DFT-r2SCAN gives the 24 Zn atoms in low-density a-InGaZnO4 model with ρ = 5.24 g·cm⁻³ (sample 6, generated by quenching, no defect introduced) (remark: not checked against measurements; a learned potential made the glass) a σ of the initial-state Zn 1s CLS over atoms of 0.39 eV, a lowest Zn 1s binding energy relative to the mean over Zn atoms (initial state) of -0.60 eV and an initial-state EB,max − ⟨EB⟩ for the Zn 1s level of these atoms of 1.26 eV.
RPBE predicts that P grain-boundary diffusion in fcc Cu along the Σ5 (210)[001] symmetric tilt boundary (remark: the same calculation in r2SCAN missed its lab check) has a segregation energy referenced to the solute's lowest-energy site in bulk Cu (negative values favor segregation) of -0.79 eV.
DFT-r2SCAN gives an O atom (bonded to 3 In and 1 Zn; 3.22 Å from the defect) at interstitial H (charge -1; as a hydroxyl; nearest metals Zn at 2.4 Å, Zn at 2.5 Å, In at 2.7 Å, Zn at 2.8 Å and Zn at 3.3 Å) in amorphous indium gallium zinc oxide with an atomic ratio of In:Ga:Zn = 1:1:2 (remark: such values missed their lab check; a learned potential made the glass; metals trap two of the electrons, and in HSE06 such forms are almost never as stable as charge +1; includes a lasting rearrangement of the glass) a NQCC C_Q for ¹⁷O of 1.48 MHz and a ηQ of 0.69.
rev-vdW-DF2 gives the B in-diffusion saddle point for the Al termination of RuAl(100) (1.4 B atoms per nm², between the lowest-energy surface and subsurface (depth ≤ 2.15 Å) sites) a max. host atom displacement of 0.84 Å and an elastic strain energy stored in the host lattice of 2.63 eV.
PBE0-D3(BJ)//ωB97X-D3(BJ) predicts that the gas-phase oxidative addition MoI4 + NH3 → MoH(NH2)I4 (remark: the same calculation in ωB97M-V missed its lab check on transition metals' reaction enthalpies) has an enthalpy of reaction at 298 K of 87.3 kJ mol⁻¹.
DFT-r2SCAN gives ZrO2:Ce (12.5 cat%) in the monoclinic P21/c phase (in-plane lattice fixed to the polar phase's (001) plane at -2% biaxial strain, most stable orientation of this phase, one Zr28Ce4O64 special quasirandom structure) (remark: not checked against measurements; the monoclinic phase is strongly distorted) a shortest axis of the pseudocubic unit cell of 5.021 Å, an intermediate axis length of the pseudocubic unit cell of 5.217 Å and a maximum pseudocubic lattice parameter of 5.478 Å.
LAK + defect scattering theory predicts that a substitutional phosphorus impurity (P_W) in W in #229 (remark: spin-orbit coupling would change it) has a dρ_0/dc (c → 0) of 12.2 μΩ cm per at.%.
scalar-relativistic MP2 gives a neutral Fe atom interacting with a neutral Cu atom in vacuum (lowest state identified, spin-unrestricted SCF) (remark: unlike r2SCAN's) a net number of unpaired electrons at 0.5 Å of 3, a net number of unpaired electrons at 1.1 Å of 1, a net number of unpaired electrons at 1.3 Å of 3, a net number of unpaired electrons at 1.6 Å of 3, a net number of unpaired electrons at 1.8 Å of 3 and a net number of unpaired electrons at 2 Å of 3.
LAK on r2SCAN geometries predicts that GaN:O (P6₃mc) with [O] = 9.2×10²⁰ cm⁻³ (2.08% of N sites) (neutral dopants on a regular lattice, r2SCAN cell of the dopant-free crystal, SOC off) (remark: not checked against measurements) has an electron–dopant scattering potential (rms matrix element × cell volume) for states 0.61 Å⁻¹ apart and 1.21 eV from the band edge of 120 eV Å³.
LC-ωPBE-D3(BJ)/SMD//B3LYP-D4 predicts that Si–O bond rupture in the Si(OSiH3)2(NH2)-OSiH3 cluster model of silicon oxynitride on reaction with H2O in aqueous medium (pure water, 3 explicit water molecules added, associative alternative to the lowest pathway identified) (remark: this method missed its lab check) has a Gibbs free energy of activation ΔG‡ at 25 °C for the greatest climb from the reactants or any previously reached minimum of 81.6 kJ mol⁻¹.
DFT-r2SCAN predicts that HfBeSi in #194 (DFT-r2SCAN optimised crystal structure) has an average Fermi velocity of 6.52 ×10⁵ m/s.
harmonic transition-state theory on r2SCAN+rVV10//rev-vdW-DF2 gives cleavage of hydrogen from surface-bound CH4, with CH3 and H both staying adsorbed, on NiSi2(111) terminated by silicon (remark: the same calculation in rev-vdW-DF2 missed its lab check on barriers) a base-10 logarithm of the forward reaction rate constant in s⁻¹ at 200 °C of -5.1, a base-10 logarithm of the forward reaction rate constant in s⁻¹ at 300 °C of -2.4, a base-10 logarithm of the forward reaction rate constant in s⁻¹ at 400 °C of -0.5, a log10(k_rev/s⁻¹) at 300 °C, per site at unit coverages of -5.6 and a log10 of the reactive sticking coefficient at 300 °C of -13.7.
r2SCAN+rVV10 with PBEsol's Born charges and ε∞ predicts that a cell of 16 MgO formula units in the NaCl structure with 1 Be substituting for Mg ((001) film clamped to the lattice of TiN, space group Cm, pseudocubic axes a ≤ b, single domain at 0 K and fixed strain) (remark: not checked against measurements; r2SCAN+rVV10 misses the rise in permittivity seen in real (Be,Mg)O films) has an effective dielectric constant perpendicular to the film plane over a ±1 MV/cm field range of 8.99, an out-of-plane polarization change ΔP⊥ under an applied field of 1 MV/cm of 0.71 μC/cm² and an out-of-plane energy storage density at 1 MV/cm of 0.35 J/cm³.
DFT-HSE06 gives V_C near SiO2/4H-SiC on the polar (0001) and (000-1) faces (Si-coordinated site (CN = 4) in 4H-SiC, d = 1.3 Å from interface 1, (0001) Si face in contact with SiO2) (remark: one site in one model; the defect moves or rebonds away from this site; includes a wider rearrangement of the stack; this method missed its lab check; includes rebonding) a fixed-geometry +1 → 0 level above the valence-band edge of 4H-SiC of 2.83 eV, a structural relaxation energy after vertical charging, q = +1 to q = 0 of 1.28 eV, a fixed-geometry 0 → +1 level above the valence-band edge of 4H-SiC of 0.04 eV, a structural relaxation energy after vertical charging, q = 0 to q = +1 of 1.51 eV and a mass-weighted displacement ΔQ between charge states +1 and 0 of 7.0 amu^½ Å.
HSE06-D3(BJ)//r2SCAN+rVV10 predicts that the etch step (*Ge)2(*GeH)GeF + HCl(g) → (*Ge)2GeClF + *GeH2 (HCl breaking the Ge-Ge dimer bond) on germanium (100) surface in the 2×1 reconstruction with one hydrogen atom at each end of every dimer (periodic slab with a lateral area of 1.28 nm²) (remark: its k-points omit Γ, so the gap may be too wide) has a calculated electronic band gap of the thin slab prior to the step, with surface states included of 1.75 eV, an energy of the highest occupied state of the initial slab, referenced to vacuum of -5.40 eV, a slab conduction band minimum (CBM) including surface states, relative to vacuum, before reaction of -3.65 eV, a calculated energy gap Eg of the thin slab with its surface states at the transition state of 1.45 eV and a calculated electronic band gap of the product-adsorbed thin slab, with surface states included of 1.83 eV.
PBE0-D3(BJ)//ωB97X-D3(BJ) gives MoO2FCl → MoO2Cl + F (gas phase) (remark: not checked against measurements) a ΔE_diss(0 K) of 5.47 eV.